{"formula": "Sn2InPd2RhY3", "sg": "Amm2", "case": "(110)-oriented surface, t_film = 7.1 Å", "xc": "r²SCAN", "mean nearest-neighbour distance [Å]": 2.768, "slab thickness between the outermost nuclei [Å]": 6.536, "separation of the closest pair of atoms [Å]": 2.632}
{"formula": "GaY6Te5", "sg": "C2/m", "case": "(010)-oriented surface, t_film = 19.2 Å", "xc": "r²SCAN", "mean nearest-neighbour distance [Å]": 2.934, "slab thickness between the outermost nuclei [Å]": 17.70, "separation of the closest pair of atoms [Å]": 2.745}